Tl2UPu2Se6 in C2/m | r²SCAN+rVV10 | atomic volume: 32.0 Å^3/atom
Rb2PtClF3 in Amm2 | r²SCAN | atomic volume: 22.5 Å^3/atom
orthorhombic VOI$_2$ in No. 71 | r²SCAN+U+rVV10 | atomic volume: 25.2 Å^3/atom
C22H14O in P-1 | r²SCAN+rVV10 | atomic volume: 9.7 Å^3/atom
rhombohedral NaRb$_4$H$_5$ in No. 166 | r²SCAN | atomic volume: 24.1 Å^3/atom
tetragonal CsRbSe$_2$H$_2$ in No. 87 | r²SCAN+rVV10 | atomic volume: 26.2 Å^3/atom
Nb8PdGe2Sb4 in I-42m | r²SCAN | atomic volume: 18.6 Å^3/atom
tetragonal EuCaNa$_2$F$_8$ in No. 119 | r²SCAN | atomic volume: 13.2 Å^3/atom